Calculated properties

crystal & system & method & remark & result \\
\hline
gaseous AlCl(OtBu) & name: (tert-butoxo)chloroaluminium & CCSD(T)//ωB97X-D3(BJ) & not checked against measurements & vertical ionization energy 8.30 eV; adiabatic ionization potential with rearrangement of the cation 6.99 eV; EA_v 1.44 eV; electron affinity E(optimized neutral) − E(optimized anion) 1.97 eV; vertical detachment energy (VDE) of the anion 2.50 eV \\
gaseous GeMeEt & name: ethyl(methyl)germanium & ωB97M-V//ωB97X-D3(BJ) & not checked against measurements & vertical ionization energy 8.10 eV; adiabatic ionization energy 7.69 eV; EA_v 0.40 eV; electron affinity E(optimized neutral) − E(optimized anion) 0.52 eV; vertical detachment energy (VDE) of the anion 0.55 eV \\
gaseous IrHF & name: fluorohydridoiridium & B2GP-PLYP-D3(BJ)//ωB97X-D3(BJ) & not checked against measurements; a ground state's spin is unsure & vertical ionization energy 9.57 eV; adiabatic ionization energy 9.42 eV; electron affinity E(optimized neutral) − E(optimized anion) 2.63 eV \\
gaseous Ti(CF3)Cl3 & name: trichloro(trifluoromethyl)titanium & ωB97M-V//ωB97X-D3(BJ) & not checked against measurements & vertical ionization energy 11.32 eV; adiabatic ionization potential with rearrangement of the cation 10.15 eV; EA_v 2.68 eV; electron affinity E(optimized neutral) − E(optimized anion) 3.30 eV; vertical detachment energy (VDE) of the anion 3.77 eV \\
gaseous CaBr2 & name: calcium dibromide & B2GP-PLYP-D3(BJ)//ωB97X-D3(BJ) & not checked against measurements & vertical ionization energy 9.92 eV; adiabatic ionization energy 9.16 eV; EA_v 0.93 eV; electron affinity E(optimized neutral) − E(optimized anion) 1.17 eV; vertical detachment energy (VDE) of the anion 1.41 eV \\
gaseous SnH(CF3) & name: hydrido(trifluoromethyl)tin & PBE0-D3(BJ)//ωB97X-D3(BJ) & not checked against measurements & vertical ionization energy 9.36 eV; adiabatic ionization energy 8.83 eV; EA_v 1.66 eV; electron affinity E(optimized neutral) − E(optimized anion) 1.75 eV; vertical detachment energy (VDE) of the anion 1.82 eV \\
gaseous MoMeCl5 & name: pentachloro(methyl)molybdenum & B2GP-PLYP-D3(BJ)//ωB97X-D3(BJ) & not checked against measurements & vertical ionization energy 9.86 eV; adiabatic ionization potential with rearrangement of the cation 6.99 eV; EA_v 3.65 eV; electron affinity E(optimized neutral) − E(optimized anion) 3.95 eV; vertical detachment energy (VDE) of the anion 4.02 eV \\
gaseous GaH2(NHMe) & name: dihydrido(methylamido)gallium & B2GP-PLYP-D3(BJ)//ωB97X-D3(BJ) & - & vertical ionization energy 8.90 eV \\
gaseous AlCl3(CO) & name: carbonyltrichloroaluminium & CCSD(T)//ωB97X-D3(BJ) & not checked against measurements & vertical ionization energy 11.61 eV; adiabatic ionization energy 10.96 eV; EA_v 0.23 eV; electron affinity E(optimized neutral) − E(optimized anion) 1.53 eV; vertical detachment energy (VDE) of the anion 2.61 eV \\
gaseous CrBr & name: chromium monobromide & r²SCAN-D4//ωB97X-D3(BJ) & not checked against measurements; an electronic state is unsure & vertical ionization energy 8.31 eV; adiabatic ionization energy 8.26 eV \\
gaseous Zr(allyl)Cl3 & name: (allyl)trichlorozirconium & r²SCAN-D4//ωB97X-D3(BJ) & not checked against measurements & vertical ionization energy 8.82 eV; adiabatic ionization energy 8.26 eV; EA_v 0.99 eV; electron affinity E(optimized neutral) − E(optimized anion) 1.61 eV; vertical detachment energy (VDE) of the anion 2.03 eV \\
gaseous GeH2(NCMe) & name: (acetonitrile)dihydridogermanium & B2GP-PLYP-D3(BJ)//ωB97X-D3(BJ) & not checked against measurements & vertical ionization energy 7.67 eV; adiabatic ionization energy 7.03 eV; adiabatic electron affinity (optimised anion fragmented but still loosely held together) 0.80 eV; vertical detachment energy of the anion (weakly bound fragments) 1.49 eV \\